{"compound": "KBBF (KBe₂BO₃F₂)", "system": "neutral K vacancy (V_K), 36-atom supercell", "method": "DFT-PBE", "mean outward shift of the defect site's first shell of neighbours [Å]": 0.178, "largest shift of a host atom [Å]": 0.191}
{"compound": "InAlN₂", "space_group": "Pmn2₁, no. 31", "system": "neutral antisite Al on the In sublattice (Al_In), 32-atom supercell", "method": "DFT-PBE", "mean outward shift of the defect site's first shell of neighbours [Å]": -0.212, "largest shift of a host atom [Å]": 0.240}